At the r2SCAN+U level, a (1 1 0) slab of cubic double perovskite Sr₂CrTaO₆ (terminated by a half-occupied layer of O over Sr₂CrTaO₂) shows an outer atoms move out from slab middle (O) of -0.34 Å. At the r2SCAN with HSE06 band edges level, V_{O} in orthorhombic barium titanate (reduced coordinates (0.5, 0.24, 0.27), position 4e) (remark: further charges may be stable; By its imaginary polar vibration the perfect crystal would distort at 0 K, and these numbers are for the undistorted form) shows a transition level above valence band (+2/+1) of 3.54 eV and a transition level below conduction band (+2/+1) of 0.20 eV.